formula  method  remark  rate per path of the adatom exchange mechanism with a surface-layer atom at 25 °C [s⁻¹]  rate per path of the adatom exchange mechanism with a surface-layer atom at 100 °C [s⁻¹]
isolated Ti adatom on Cu(110)  transition-state theory on PBEsol with r2SCAN+rVV10's prefactor  the same calculation in r2SCAN+rVV10 missed its lab check on barriers; the adatom is metastable, as it's lower once it enters or rearranges the surface; the prefactor is assumed, and may be tenfold off  4.2e+10  9.6e+10